{"compound": "Mg substituting for Al at the Σ3 (111)[11̄0] symmetric tilt grain boundary in NiAl with the CsCl structure", "system": "substituting on the most open Al site, one solute atom per 0.57 nm²", "method": "r2SCAN", "remark": "not checked against measurements", "E_seg vs. substitutional solute in bulk NiAl (E_seg < 0: segregation favored) [eV]": -0.33}
{"compound": "Cu substituting for Ni at the coincidence interface of NiAl(110) with N-terminated wurtzite AlN(0001̄)", "system": "one solute atom per 0.93 nm², matched at 8:11 surface cells, rotated by 12.4°, AlN strained by 3.7% and -2.7%", "method": "RPBE", "remark": "not checked against measurements; an idealized interface, with no sites tried inside the AlN", "E_seg at the most stable segregation site, relative to a substitutional site in bulk NiAl (negative if bound) [eV]": -0.53}